Simulation summary

GaPdY in Pnma, No. 62, after r2SCAN structural relaxation, unit cell with b < a < c; r2SCAN+SOC + Boltzmann transport with a constant mean free path (remark: the same calculation in r2SCAN missed its lab check); apparent carrier concentration from the magnitude of the mean Hall coefficient at 295 K 5.77 ×10²² cm⁻³; Hall mobility μ<sub>H</sub> at 295 K per nanometer of mean free path 0.671 cm²/Vs
Lu2Pd2In in P4/mbm, r2SCAN structure; LAK + Boltzmann transport with a constant mean free path (remark: the same calculation in r2SCAN missed its lab check); apparent carrier concentration from the magnitude of the mean Hall coefficient at 295 K 2.05 ×10²² cm⁻³; Hall mobility μ<sub>H</sub> at 295 K per nanometer of mean free path 1.41 cm²/Vs